Simulation summary

With DFT (PBEsol), we obtain for La2Cu3Ge (space group Fmmm) a density of states within about 0.4 eV of the Fermi level of 0.692 states/eV per atom. Calculations on LaScCu4 (space group P6/mmm) with r2SCAN meta-GGA yield a density of states within about 0.4 eV of the Fermi level of 0.658 states/eV per atom. Calculations on LaFe2Ga9 (space group P6/mmm) with TASK yield a density of states within about 0.4 eV of the Fermi level of 0.370 states/eV per atom. Calculations on WCoRh7 (space group Fmm2) with r2SCAN+rVV10 yield a density of states within about 0.4 eV of the Fermi level of 0.975 states/eV per atom, a spin polarisation near the Fermi level of 0.61 % and a largest spin moment on one atom of 1.852 μB. With DFT (PBEsol), we obtain for a neutral palladium antisite on the platinum site (Pd(Pt)) (site 3 of 5) in Pt12Pd3Ga (space group P4/mmm) (32-atom host supercell) a density of states within about 0.4 eV of the Fermi level of 1.257 states/eV per atom. Calculations on Ag substituting for Ti in gamma-TiAl (space group P4/mmm) (1 in 16) with HSE06 hybrid DFT yield a density of states within about 0.4 eV of the Fermi level of 0.565 states/eV per atom. Calculations on a neutral iridium-site vacancy (V(Ir)) (next to 12 Ir) in ZrIr7 (space group Fm-3m) (32-atom host supercell) with HSE06 hybrid DFT yield a density of states within about 0.4 eV of the Fermi level of 0.500 states/eV per atom. With HISS, we obtain for LaRu2Si2N (space group I4/mmm) a density of states within about 0.4 eV of the Fermi level of 0.143 states/eV per atom.